Calculated properties

Q: What does optB88-vdW//rev-vdW-DF2 give for Si2Cl6* → 2 SiCl3* on Si-terminated TaSi2(10-12) with 15.7 nm⁻² of preadsorbed F (slab cell with a surface area of 1.53 nm²) (remark: the same calculation in rev-vdW-DF2 missed its lab check on clean surfaces' barriers; the surface itself rearranges; the layer rearranges into a lower form than its reference; the layer has a lower arrangement that the search missed; the barrier may be far too high, as the path may not begin at the reactant's lowest pose; counts from the reactant's rearranged layer; the top may be too high, as its layer is in a higher form than the reactant's; the search may have missed a lower arrangement of the layer; may include a further rebuilding of the surface; further bonds break past the saddle)?
A: The transition-state energy relative to the adsorbed reactant is 4.07 eV.

Q: What does LDA give for Hf0.75Zr0.25O2:Mg (Pca2₁, 3.12% cation-site substitution, 1.56% of O sites vacant for charge balance) (unstressed, one Hf23Zr8MgO63 SQS, uniform polarization inversion, SA-type oxygen displacement across the cation planes, Pbcm structure on the path) (remark: the same calculation in r2SCAN+rVV10 missed its lab check; real films switch at far lower fields)?
A: The theoretical intrinsic coercivity from the steepest slope of the polarization-reversal path, forward is 17.0 MV/cm and the Ec (intrinsic, max. path slope, backward) is 17.3 MV/cm.

Q: What does r2SCAN+rVV10 + transition-state theory with a kT/h prefactor give for a gallium dangling bond back-bonded to three arsenic atoms near the interface of HfO2 with the (110) surface of GaAs (1.0 Å into the GaAs from interface 2, the lower (110) face of GaAs against HfO2, total charge 0, reaction: Ga• + HCl → Ga-Cl + H) (remark: one path at one site in one model; the released atom ends up bonded, not free; not checked against measurements)?
A: The common logarithm of the zero-point-corrected back-reaction rate in s⁻¹ at 125 °C is -1.8 and the common logarithm of the zero-point-corrected back-reaction rate in s⁻¹ at 400 °C is 4.5.

Task: estimate the r²SCAN result for an O atom (bonded to 3 In; 3.35 Å from the defect) at an O vacancy with one H 4.1 Å away (charge -1; as H on metal; the missing O was bonded to 3 In and 1 Ga; the metals nearest to the vacant site are In at 1.6 Å, In at 1.7 Å, In at 2.5 Å, In at 3.3 Å and In at 3.4 Å) in a-In–Ga–Zn–O with cation ratio In:Ga:Zn = 4:1:1 (remark: not checked against measurements; a learned potential made the glass; it may ionize in a larger cell; metals trap two of the electrons, and in HSE06 such forms are almost never as stable as charge +1; without the cell's charged background, about 0.2 eV higher per unit of positive charge; with the core hole its sign may differ).
Answer: initial-state oxygen 1s core-electron binding energy minus its mean value in the film without defects -0.35 eV and ΔEB(O 1s, initial state) with respect to the same site in the defect-free cell -0.06 eV

Task: estimate the r²SCAN result for a substitutional La impurity at the Si site in TiSi2 (Cmcm) (most favorable crystallographically distinct site).
Answer: net Bader charge of lanthanum 0.56 e, La magnetic moment 0 μ_B, relaxation volume ΔV_rel 25.1 Å^3, minimum La-Ti distance 2.77 Å and minimum La-Si distance 2.80 Å

Task: estimate the HSE06-D3(BJ)//r2SCAN+rVV10 result for the reaction Ni(CO)4 → Ni(CO)3* + CO (neutral ligand's displacement) on hydroxyl-terminated α-Al2O3(0001), 15.3 bridging OH per nm² (in-plane supercell area 1.37 nm²) (remark: not checked against measurements).
Answer: forward reaction barrier from the adsorbed state 0.96 eV, relative energy of the transition state (zero = separated reactants) 0.42 eV, reverse barrier height with respect to the products in their adsorbed state 0.32 eV and overall reaction barrier, maximum energy rise from any state to a subsequent state, including product desorption 0.96 eV

Q: What does DD-PBE0 on HSE06 geometries give for the vacancy-Mg pair (Vac_P–Mg_Ga) in zincblende GaP (F-43m) (charge -1, spin 1/2, about Cs symmetry, nucleus: P with 4 Ga at 2.35 to 2.38 Å, 5.85 Å from the atom with the most spin, mean of 2 alike) (remark: the isotropic part lacks core polarization)?
A: The A_iso(³¹P) is 97.6 MHz and the ³¹P dipolar HFC A_dip (A∥ = A_iso + 2A_dip) is 10.4 MHz.

Task: estimate the HSE06 result for Ti on Hf's site next to Zr on Hf's site in monoclinic HfO2 (P21/c) (charge -2, spin 1, about C1 symmetry, nucleus: Ti with 7 O at 2.14 to 2.34 Å, part of the defect and with the most spin) (remark: not checked against measurements).
Answer: quadrupole coupling constant eQV_zz/h for titanium-47 -20.7 MHz and asymmetry of the EFG tensor 0.80

Q: What does LDA on r2SCAN+rVV10 geometries give for a zero-bias junction of FE Hf0.5Zr0.5O2(001) (Pca2_1) with Ti-terminated TiN(111) on both sides (8 cation planes thick, ordered alloy, rock-salt TiN strained to fit the film, abrupt single-domain model, polarization counted from cubic fluorite, with Y in place of all the outermost cations and 1/2 O removed for each outermost cation at its top interface, polarized toward the top interface) (remark: not checked against measurements)?
A: The Ez in the film (+z along the out-of-plane polarization) is -1.4 MV/cm.

Q: What does ωB97M-V/SMD//B3LYP-D4 give for the first TS of aqueous Si–O bond scission in the low-k OSG cluster model Si(CH3)2(OH)–OSiH3 by the H2PO4⁻ anion (3 further explicit waters, etchant at 1 mol/L, associative path; at this point: Si-O forms and H transfer)?
A: The WBI(Si–O_leaving) is 0.51, the IAO-derived charge of the silicon center is 1.65 e, the net atomic charge of the leaving O from IAO population analysis is -1.02 e and the bond order (Wiberg) of the nascent Si–O bond is 0.44.

Q: What does HSE06 on r2SCAN geometries give for an O atom (bonded to 3 In at 2.07 to 2.10 Å) in amorphous In-Zn oxide (In:Zn = 5:1) (defect-free, quenched sample 6) (remark: such values missed their lab check; a learned potential made the glass)?
A: The ¹⁷O NMR quadrupolar coupling parameter C_Q is 5.09 MHz.

Q: What does r2SCAN+rVV10 give for w-AlN with 25% of the cation sites occupied by Mg and 25% by Zr (dopants in fully substituted c-axis columns) (σ = 0, Al24Mg12Zr12N48 cell, uniform +P → layered hexagonal → −P switching)?
A: The cell volume per cation at the saddle point is 22.99 Å^3, the ratio of lattice constants c/a at the transition state is 1.284 and the computed band gap (at the transition state) is 2.0 eV.

Q: What does G0W0@ωB97X-D3(BJ)//ωB97X-D3(BJ) give for gaseous Ti(NMe2)2(OH) (name: bis(dimethylamido)(hydroxo)titanium) (remark: not checked against measurements)?
A: The ionisation energy of occupied level 1, counted from the highest, degenerate levels grouped is 6.6 eV, the ionisation energy of occupied level 2, counted from the highest, degenerate levels grouped is 8.2 eV, the ionisation energy of occupied level 3, counted from the highest, degenerate levels grouped is 8.4 eV, the ionisation energy of occupied level 4, counted from the highest, degenerate levels grouped is 10.7 eV, the ionisation energy of occupied level 5, counted from the highest, degenerate levels grouped is 10.7 eV and the ionisation energy of occupied level 6, counted from the highest, degenerate levels grouped is 11.2 eV.

Task: estimate the r2SCAN+rVV10 result for the band of the antisymmetric C-H stretch of CH2 bonded to C and three Ru (one mode per cell) at the reacting site after the step ZnEt2 → ZnEt* + Et* on bare Ru(0001) (1.0 nm² cell) (remark: the product may have lower forms).
Answer: avg. bond length (stretching bonds) 1.154 Å and bond-parallel Cartesian force constant k∥ between the two bonded atoms 17.0 eV/Å²

Q: What does r²SCAN give for the Si-F pair (Si_La–F_O) in hexagonal La2O3 (charge +2, at a 6-fold site of O, Cs symmetry, atom: the defect's F, with 5 La and 5 O as neighbours)?
A: The on-site IFC along the stiffest principal axis (rest of the lattice fixed) is 5.10 eV/Å², the on-site force constant along the intermediate principal axis (all other atoms fixed) is 2.82 eV/Å² and the lowest eigenvalue of the single-atom Hessian (all other atoms frozen) is 2.68 eV/Å².

Task: estimate the r²SCAN result for vacancy-mediated migration of Zr in PtAl2 (Fm-3m) (substituting for Al, as a complex with a vacant Al site) (remark: not checked against measurements; activation energies built on it missed their lab check).
Answer: activation energy for migration in three dimensions 1.04 eV and energy of the highest solute–vacancy exchange transition state above the lowest-energy solute–vacancy pair 0.65 eV

Task: estimate the r²SCAN result for a Zn atom (bonded to 5 O; to 4 O without the defect; 2.62 Å from the defect) at interstitial H (charge -1; as a hydroxyl; nearest metals Zn at 2.2 Å, Zn at 2.5 Å, Zn at 2.6 Å, In at 2.8 Å and In at 2.9 Å) in amorphous In-Zn oxide (In:Zn = 1:2) (remark: such values missed their lab check; a learned potential made the glass; it may ionize in a larger cell; metals trap two of the electrons, and in HSE06 such forms are almost never as stable as charge +1).
Answer: C_Q(⁶⁷Zn) 15.9 MHz and asymmetry ηQ of the quadrupole coupling tensor 0.76

Q: What does r2SCAN ΔSCF on r2SCAN+rVV10 geometries give for a surface Ti atom (bonded to 5 N, and to Cl of the adsorbate; 0.1 Å below the adsorbate-free surface's top heavy atom; one of 2 alike) beside the adsorbed product of the step BCl3 → BCl2* + Cl* on clean TiN(100) (adsorbed at an areal density of 0.86/nm²) (remark: its lab check passed, but had no case like this; its calibration, in a metal, may not carry over; the product may have lower forms)?
A: The Ti 2p3/2 core-level binding energy relative to EF (calibrated against one experimental peak) is 454.81 eV.

Task: estimate the r2SCAN ΔSCF on HSE06 geometries result for an Al atom (bonded to 4 O at 1.74 to 1.85 Å; 3.3 Å from the defect's centre; 4.8 Å into the amorphous Al2O3 from the interface at the Ga face (0001) of Al0.25Ga0.75N) at interstitial H (charge +1; 4.9 Å into the amorphous Al2O3 from the interface at the N face (000-1) of Al0.25Ga0.75N) in a stack of Al2O3/Al0.25Ga0.75N(0001) stack (remark: atoms' shifts narrowly missed their lab check; one small model of the interface; the glass has partly ordered; the frozen core made Al's shifts 12% off in test molecules; includes this model's interface dipole).
Answer: ΔEB(Al 2p) with respect to the mean EB inside the Al0.25Ga0.75N without the defect 1.98 eV

Q: What does harmonic transition-state theory on optB88-vdW//rev-vdW-DF2 give for Al(CH3)2Cl(ads) → Al(CH3)Cl(ads) + CH3(ads) on the Al-terminated (110) surface of Al3Ti at a N(CH3)2 precoverage of 3.6 nm⁻² (slab cell with a surface area of 1.4 nm²) (remark: the same calculation in rev-vdW-DF2 missed its lab check on clean surfaces' barriers; the layer rearranges into a higher form than its reference, and a lower one may exist; no saddle, as the path falls straight to the products; may be too fast, as any rise to the separated fragments isn't counted)?
A: The log10(reaction probability per collision from the gas) at 300 °C, site blocking by the layer ignored is -3.1.

Q: What does RPBE give for Zr substituting for Al at the Σ3 (112)[1-10] symmetric tilt grain boundary in RhAl with the CsCl structure (0.87 nm² per solute atom) (remark: not checked against measurements)?
A: The impurity segregation energy at the most favourable site with respect to a substitutional lattice site in bulk RhAl (negative = exothermic) is -0.56 eV.

Q: What does detailed balance with unit sticking on rev-vdW-DF2 give for AlH2Cp adsorbed on Al-terminated Ni2Al3(10-11) (remark: this method missed its lab check on binding energies; an adsorbate's ring lies on the surface, and has nearly left its metal)?
A: The log10 k_des(200 °C) in s⁻¹ is -5.3, the log10 k_des(300 °C) in s⁻¹ is -0.9 and the log10 k_des(400 °C) in s⁻¹ is 2.2.

Q: What does r²SCAN give for brittle cleavage along a (111) sheet of Mn solutes occupying Rh lattice sites in Rh (Fm-3m) (Mn in the uncleaved crystal, Mn areal density 4.0 nm⁻², i.e. 1 per 4 primitive 2D cells, uncharged cell, interlayer spacing 2.19 Å at the cut) (remark: r2SCAN probably overstates the clean faces' magnetism)?
A: The net Bader charge of manganese is 0.92 e, the minimum Mn-Rh distance is 2.689 Å, the Mn magnetic moment is 3.69 μ_B and the expansion perpendicular to the sheet is 0.03 Å.

Task: estimate the r2SCAN+rVV10 result for one CO2 molecule in non-crystalline As2Se3 (remark: not checked against measurements; a learned potential made the glass).
Answer: insertion energy at the most favorable site (from the gas phase, negative when bound, median across 5 cells) -0.29 eV and energy of solution from the free gas into the most stable site, zero-point energy included (negative if bound, median of 5 simulation cells) -0.27 eV

Task: estimate the ωB97X-D3(BJ) result for gaseous ScCp2Br.
Answer: dipole moment 4.01 D

Task: estimate the PBEsol on HSE06 geometries result for the Sr-C pair (Sr_Zr–C_O) in monoclinic ZrO2 (charge -1, spin 1/2, on the O site with 3 Zr at a mean 2.09 Å, about C1 symmetry, nucleus: O with 4 Zr at 2.13 to 2.27 Å, 2.71 Å from the atom with the most spin).
Answer: ¹⁷O A_iso -4.56 MHz, anisotropic ¹⁷O hyperfine coupling constant b (A∥ = a + 2b) -1.93 MHz, ¹⁷O CQ -0.81 MHz and local spin population from Voronoi analysis 0.014 electrons

Task: estimate the RPBE on r2SCAN geometries result for a substitutional Os impurity at the Mo site in MoSi2 (I4/mmm) (remark: not checked against measurements; may not be converged with the cell's size).
Answer: solution energy of Os relative to bulk Os and bulk Mo 0.85 eV

Task: estimate the r2SCAN + T-matrix and Boltzmann transport result for a Co interstitial defect in diamond cubic Si (1 × 10^20 defects per cm^3, each with charge +1 and 2 unpaired electrons, no phonon scattering by free carriers) (remark: this method missed its lab check on dopants that give free carriers; leaves out scattering by the defect's spin or reorientation).
Answer: mean phonon-defect scattering rate at 1 THz (force-constant perturbation only) 0.0011 ns⁻¹, mean phonon-defect scattering rate at 1.5 THz (force-constant perturbation only) 0.0077 ns⁻¹, mean phonon-defect scattering rate at 2 THz (force-constant perturbation only) 0.040 ns⁻¹, mean phonon-defect scattering rate at 3 THz (force-constant perturbation only) 0.93 ns⁻¹, mean phonon-defect scattering rate at 4 THz (force-constant perturbation only) 13 ns⁻¹ and mean phonon-defect scattering rate at 6 THz (force-constant perturbation only) 27 ns⁻¹

Q: What does r2SCAN with a full core hole give for an O atom (neighbours Ga at 1.85 Å (which has 4 O), Zn at 1.90 Å (4 O), Ga at 1.93 Å (3 O); 3.07 Å from the defect) at an O vacancy (charge 0; the missing O was bonded to 1 Ga and 2 Zn; nearest metals Zn at 1.6 Å, Ga at 1.6 Å, Zn at 2.1 Å, Zn at 3.3 Å and Ga at 3.3 Å) in a-In–Ga–Zn–O with cation ratio In:Ga:Zn = 1:1:2 (remark: such values missed their lab check; a learned potential made the glass; includes a lasting rearrangement of the glass)?
A: The E_onset(with defect) − E_onset(without defect) for the same atom's O K-edge absorption is -0.46 eV and the O K-edge XAS spectral centroid relative to that of the same atom in the absence of the defect is 0.06 eV.

Q: What does binary-encounter-Bethe (BEB) theory on G0W0 levels//ωB97X-D3(BJ) give for gaseous NH2Br (name: bromoamine) (remark: not checked against measurements)?
A: The electron energy at the ionization cross section maximum is 68 eV.

Task: estimate the optB88-vdW//rev-vdW-DF2 result for the reaction HCHO* → CH2* + O* on Ir(111) precovered with 1.9 (MeCp) per nm² (1.61 nm² cell) (remark: the same calculation in rev-vdW-DF2 missed its lab check on clean surfaces' barriers; the clean surface's cell may differ in width).
Answer: ETS(covered) − ETS(clean), both relative to the gas phase 0.07 eV

Q: What does HISS + transition-state theory with a kT/h prefactor give for a Ge dangling bond bonded to two Si atoms and one Ge atom near the interface between SiO2 and fully relaxed Si0.5Ge0.5(001) (1.4 Å into the Si0.5Ge0.5 from interface 1, total charge 0, reaction: Ge-H + H2O → Ge-OH + H2) (remark: one path at one site in one model; not checked against measurements)?
A: The log10(kf/s⁻¹) with zero-point energy correction at 125 °C is -9.4, the log10(kf/s⁻¹) with zero-point energy correction at 400 °C is 0.0, the common logarithm of the zero-point-corrected back-reaction rate in s⁻¹ at 125 °C is -4.3 and the common logarithm of the zero-point-corrected back-reaction rate in s⁻¹ at 400 °C is 2.9.